DFT results

A vanadium atom occupying a Mg lattice site in layered hexagonal MgMoN<sub>2</sub> (1 in 8) was studied in PBEsol, where its net spin moment of the cell equals 3 μB and its largest spin moment on one atom equals 1.989 μB.